First-principles data

We ran r2SCAN+rVV10 on AuRb2IBr6 (space group P21/c) and found that its average Rb Bader charge is 0.86 e, its average Au Bader charge is 0.51 e, its average I Bader charge is 0.17 e and its average Br Bader charge is -0.40 e.

We ran DFT (r2SCAN) on Mg2RhIr (space group Fm-3m) and found that its average Mg Bader charge is 1.60 e, its average Rh Bader charge is -1.25 e and its average Ir Bader charge is -1.95 e.

We ran DFT (r2SCAN) on ZnPt2Sc (space group Pmmn) and found that its average Sc Bader charge is 1.68 e, its average Pt Bader charge is -1.05 e and its average Zn Bader charge is 0.43 e.

We ran r2SCAN+rVV10 on VFeSe4 (space group Cm) and found that its average Fe Bader charge is 0.71 e, its average V Bader charge is 1.38 e and its average Se Bader charge is -0.52 e.

We ran r2SCAN+U on InMn3Cs2F12 (space group R-3m) and found that its average Cs Bader charge is 0.95 e, its average Mn Bader charge is 1.81 e, its average In Bader charge is 2.19 e and its average F Bader charge is -0.79 e.

When Sr2Au3In4Bi (space group P-4m2) is calculated with DFT (r2SCAN), the average Sr Bader charge is 1.44 e, the average Au Bader charge is -1.18 e, the average In Bader charge is 0.23 e and the average Bi Bader charge is -0.27 e.

When MoLi2OF5 (space group Cm) is calculated with r2SCAN+U, the average Li Bader charge is 0.92 e, the average Mo Bader charge is 2.84 e, the average O Bader charge is -0.89 e and the average F Bader charge is -0.76 e.

When ThCe2Rb3S6 (space group C2/m) is calculated with r2SCAN+rVV10, the average Rb Bader charge is 0.78 e, the average Ce Bader charge is 1.80 e, the average Th Bader charge is 2.29 e and the average S Bader charge is -1.37 e.

When Pd6Ag5S (space group Immm) is calculated with DFT (r2SCAN), the average Pd Bader charge is -0.03 e, the average Ag Bader charge is 0.10 e and the average S Bader charge is -0.34 e.

When Ni2Pt6Zn (space group P42/mnm) is calculated with DFT (r2SCAN), the average Ni Bader charge is 0.46 e, the average Pt Bader charge is -0.28 e and the average Zn Bader charge is 0.74 e.

We ran DFT (r2SCAN) on BiPd5As (space group P4/mmm) and found that its average Pd Bader charge is -0.15 e, its average Bi Bader charge is 0.58 e and its average As Bader charge is 0.19 e.

We ran DFT (r2SCAN) on WV6Nb (space group Amm2) and found that its average Nb Bader charge is -0.16 e, its average V Bader charge is 0.26 e and its average W Bader charge is -1.40 e.

We ran DFT (r2SCAN) on Au2AgCa6 (space group Immm) and found that its average Ca Bader charge is 1.16 e, its average Ag Bader charge is -2.24 e and its average Au Bader charge is -2.37 e.

When MnAu6Sn (space group C2/m) is calculated with DFT (r2SCAN), the average Mn Bader charge is 1.09 e, the average Au Bader charge is -0.32 e and the average Sn Bader charge is 0.83 e.

We ran r2SCAN+U on SnNpLi2Cl8 (space group P-1) and found that its average Li Bader charge is 0.91 e, its average Np Bader charge is 2.36 e, its average Sn Bader charge is 1.38 e and its average Cl Bader charge is -0.69 e.

We ran r2SCAN+rVV10 on RbTbTe2 (space group R-3m) and found that its average Rb Bader charge is 0.78 e, its average Tb Bader charge is 1.80 e and its average Te Bader charge is -1.29 e.

When Ti2N2F (space group I4/mmm) is calculated with DFT (r2SCAN), the average Ti Bader charge is 2.03 e, the average N Bader charge is -1.66 e and the average F Bader charge is -0.75 e.

We ran DFT (r2SCAN) on Ca3(AsO4)2 (space group R-3m) and found that its average Ca Bader charge is 1.66 e, its average As Bader charge is 2.83 e and its average O Bader charge is -1.33 e.

When NaTl3Se2 (space group C2/m) is calculated with r2SCAN+rVV10, the average Na Bader charge is 0.83 e, the average Tl Bader charge is 0.42 e and the average Se Bader charge is -1.05 e.

We ran DFT (r2SCAN) on Ca2PdPt3Zn4 (space group P-4m2) and found that its average Ca Bader charge is 1.47 e, its average Pd Bader charge is -0.51 e, its average Pt Bader charge is -1.24 e and its average Zn Bader charge is 0.32 e.

We ran DFT (r2SCAN) on Sn4PdRh3Ca2 (space group P-4m2) and found that its average Ca Bader charge is 1.46 e, its average Rh Bader charge is -1.06 e, its average Pd Bader charge is -0.73 e and its average Sn Bader charge is 0.25 e.

We ran DFT (r2SCAN) on PtCo3 (space group C2/m) and found that its average Co Bader charge is 0.25 e and its average Pt Bader charge is -0.76 e.

When AgPd3Ba2Ge4 (space group P-4m2) is calculated with DFT (r2SCAN), the average Ba Bader charge is 1.27 e, the average Pd Bader charge is -0.64 e, the average Ag Bader charge is -0.27 e and the average Ge Bader charge is -0.09 e.

We ran DFT (r2SCAN) on Ni2LaSrSb2 (space group P-3m1) and found that its average Sr Bader charge is 1.41 e, its average La Bader charge is 1.57 e, its average Ni Bader charge is -0.51 e and its average Sb Bader charge is -0.97 e.